When KNaNbCl₂Br₄ in C2/m, #12 (m/n superlattice, m = 2, n = 2) is calculated with r²SCAN, the mean K–neighbor distance (11 nearest neighbors) is 3.587 Å and the mean Na–neighbor distance (11 nearest neighbors) is 3.546 Å.